Simulation summary

At the WC level, monoclinic WTaAl6 (C2/m, monoclinic) (remark: doubtful: it includes the strain energy of another functional's geometry) shows an E_form of -0.21 eV/atom.

At the PET-OMat-S (machine-learned potential) level, cubic Mg2LiGe (F-43m, cubic) shows an E_form of -0.13 eV/atom.

According to SCAN, Cu2ZnZrSe4 (I-42m) (remark: doubtful: it includes the strain energy of another functional's geometry) has an E_form of -0.72 eV/atom.

At the r2SCAN+rVV10 level, tetragonal Hf2PtNiGe2 (P-4m2, tetragonal) (remark: doubtful: it includes the strain energy of another functional's geometry) shows an E_form of -0.94 eV/atom.

At the PBE level, orthorhombic ordered Cu2S0.5Se0.5 (Amm2, orthorhombic) shows an E_form of -0.08 eV/atom.

At the optB86b-vdW level, tetragonal SiTi (I-4m2, tetragonal) (remark: doubtful: it includes the strain energy of another functional's geometry) shows an E_form of -0.31 eV/atom. Experimentally, SiTi (orthorhombic, Pnma) has a formation enthalpy of -39.2 kcal/mol.

At the PBEsol level, L10 NiFe (started as Cmmm) shows an E_form of -0.05 eV/atom.

According to PW91, tetragonal Ca2AgInO4 (P4/mmm, tetragonal) has an E_form of -1.70 eV/atom.

At the LDA level, hexagonal Cu3Sn (P6_3/mmc, hexagonal) shows an E_form of 0.01 eV/atom. Experiment gives Cu3Sn (phase not stated) a formation enthalpy of -8 kcal/mol (298 K).

According to PBE+D3, tetragonal ZnSnO2 (P4mm, tetragonal) (remark: doubtful: it includes the strain energy of another functional's geometry) has an E_form of -1.14 eV/atom.

At the PBEsol level, orthorhombic Ba3ZrTi2O9 (Cmmm, orthorhombic) (remark: doubtful: it includes the strain energy of another functional's geometry) shows an E_form of -3.23 eV/atom.

According to PBE, rhombohedral BaTiO3 has an E_form of -3.11 eV/atom. Measurements on BaTiO3 (P4mm) find a formation enthalpy of -1659.8 kJ/mol (298 K).